Computed values

Q: What does PBEsol give for a (11-20) slab of ordered MgSe$_{0.5}$Te$_{0.5}$ [P3m1, No. 156] (t$_{film}$ = 8.8 Å)?
A: The ionisation energy is 6.00 eV.

Q: What does HSE06+D3 give for an atomically thin sheet of SbAsTe$_3$ [C2/m, No. 12] (2-layer slab)?
A: The mean NN distance is 2.778 Å, the out-of-plane distance between the outermost atoms is 13.61 Å and the average layer-to-layer distance is 7.322 Å.

Q: What does LAK give for a (100) slab of ZrSe$_2$ [Pca2$_1$, No. 29] (t$_{film}$ = 13.3 Å)?
A: The computed band-gap energy is 1.21 eV.
Measurements on bulk ZrSe2 (P-3m1) find an optical gap of 1.2 eV (nominal composition, actually Se-deficient, optical measurements).

Task: estimate the r²SCAN+rVV10 result for a (010) slab of ordered Mg$_{0.25}$Cd$_{0.5}$Zn$_{0.25}$O [C2/m, No. 12] (t$_{film}$ = 7.9 Å) (remark: doubtful: it includes the strain energy of another functional's geometry).
Answer: specific surface energy 1.87 J/m2

Q: What does HSE06 give for La4Ni3O8 [I4/mmm]?
A: The total magnetic moment per cell is 4 Bohr magnetons and the maximum local spin moment is 0.819 Bohr magnetons.

Task: estimate the HSE06 result for a (101) slab of Cu$_3$Ag$_2$ (thickness ≈ 8 Å, Ti substituted for the outermost Ag) (remark: doubtful).
Answer: workfunction 4.17 eV

Q: What does SevenNet-0 (machine-learned potential) give for InPtSr [P-62m, No. 189] (remark: without LO-TO splitting)?
A: The highest phonon wavenumber at q = 0 (without LO–TO splitting) is 124 cm⁻¹.

Q: What does PBEsol give for a neutral vacancy on the Fr sublattice in GaRbFr$_2$F$_6$ [Fm-3m, No. 225] (periodic cell with 30 atoms)?
A: The total magnetic moment per cell is 1 Bohr magnetons and the maximum local spin moment is 0.081 Bohr magnetons.